Simulation summary

An O atom (bonded to 1 In, 1 Ga and 1 Zn; 3.85 Å from the defect) at interstitial H (charge -1; as a hydroxyl; nearest metals Ga at 2.3 Å, Zn at 2.6 Å, In at 2.8 Å, In at 2.8 Å and Zn at 2.9 Å) in amorphous InGaZnO4 with a low mass density of 5.53 g cm⁻³ was studied in r2SCAN (remark: such values missed their lab check; a learned potential made the glass; it may ionize in a larger cell; metals trap two of the electrons, and in HSE06 such forms are almost never as stable as charge +1; includes a lasting rearrangement of the glass), where its nuclear quadrupole coupling constant C_Q of ¹⁷O equals 5.52 MHz and its η_Q equals 0.80.